Simulation summary

Within AMSET (r²SCAN's bands fitted to HSE06's, with spin-orbit coupling), orthorhombic Cd2MgO3 (space group Cmc21) is found to have a p-type carrier mobility at room temperature computed with AMSET of 4.03 cm²/Vs, a peak thermoelectric power factor (PF) for holes calculated with AMSET at room temperature of 14.2 μW/(cm K²), a S (AMSET, p = 10¹⁹ cm⁻³, T = 300 K) of 439 uV/K, a peak p-type ZT at room temperature with an assumed lattice thermal conductivity of 0.30, a μ_h (AMSET, 300 K, second-best axis) of 5 cm²/Vs and a 1/τ_POP (holes, pure crystal, 300 K) of 92.9 per ps. rhombohedral Ga4HgP4Se (space group R3m) was studied in r²SCAN+rVV10, where its net magnetization equals 0.00 μB per atom. monoclinic V2CaO6 (space group C2/m) (temperature: 300) was studied in HSE06, where its c-axis lattice thermal conductivity at room temperature from the Boltzmann transport equation with HSE06 equals 3.15 W/mK. monoclinic SnBeAsP (space group Cc) was studied in r²SCANh, of the electrons alone, at long wavelengths, where its optical birefringence equals 0.107 and its refractive index n equals 3.164. Within r2SCAN, monoclinic Ga3Cu7Th2 (space group P2/m) is found to have a r2SCAN electron-phonon resistivity at room temperature in the lowest-resistivity direction of 23.78 μΩ·cm. Within r²SCAN+rVV10, hexagonal Be3ZnKF9 (space group P-6c2) is found to have a net magnetization of 0.00 μB per atom. GeSiS4 (space group I-4) was studied in phonons at Γ and the response to a field (r²SCAN), where its zero-frequency dielectric constant ε(0) given to AMSET equals 7.6 and its effective polar-mode energy E_po equals 40 meV. rhombohedral Hf4CN3 (space group R-3m) was studied in r2SCAN, where its enthalpy of formation equals -1.75 eV atom⁻¹. Within r2SCAN, Ag3Al5 (space group R3m) is found to have a D_calc of 5.80 g/cm³, an energy above the convex hull of competing phases of 15 meV/atom, an E_coh of 3.34 eV atom⁻¹ and an electronic density of states at the Fermi level N(E_F) of 0.27 per eV per atom. tetragonal MnTlCsCl4 (space group P4/nmm) was studied in r²SCAN+U+rVV10, where its maximum local magnetic moment equals 4.44 μ_B, its volume magnetization μ_0M equals 0.00 T and its FM stabilisation energy against the most favourable competing order equals -32 meV per magnetic atom. Within HSE06, with a core hole and no reference, monoclinic CeRb2O3 (space group C2/m) is found to have an average O 1s core-electron binding energy (CEBE) computed with a core hole in HSE06 of 525.66 eV. tetragonal Zr4HfC4 (space group I4/m) was studied in r2SCAN, where its shear modulus equals 141 GPa and its Young's modulus (Y) equals 340 GPa. a (111)-oriented orthorhombic La2B3C2 surface (space group Cmmm) was studied in r2SCAN, where its WF equals 2.44 eV. Within Boltzmann equation in r²SCAN+rVV10, tetragonal SnMgCu2S4 (space group I-42m) is found to have a r2SCAN BTE coherent share of κ_lat at room temperature of 2.19 %, a highest-to-lowest directional ratio of lattice thermal conductivity κ_l at room temperature obtained by solving the BTE with r2SCAN force constants of 1.14, a smallest principal value of the lattice thermal conductivity tensor at room temperature from the Boltzmann transport equation with r²SCAN of 5.84 W/mK, an average phonon linewidth-to-frequency ratio at room temperature from the Boltzmann transport equation with r2SCAN of 3.06 % and a directionally averaged lattice thermal conductivity κ_L at room temperature from the r2SCAN phonon BTE of 6.38 W/mK. LaSiO3F (space group P-62c) was studied in HSE06, where its theoretical band gap E_g equals 7.34 eV. orthorhombic Rh2CaO4 (space group Pnma) was studied in r²SCAN, quasi-harmonic to first order, where its r2SCAN-calculated average linear thermal expansivity at room temperature equals 7.02 ×10⁻⁶ K⁻¹, its r²SCAN mean coefficient of linear thermal expansion (CLTE) between 300 and 1000 K equals 8.5 ×10⁻⁶ K⁻¹, its Grüneisen γ (300 K, r²SCAN) equals 1.43 and its thermal pressure coefficient αK_T at room temperature calculated with r²SCAN equals 4.12 MPa/K.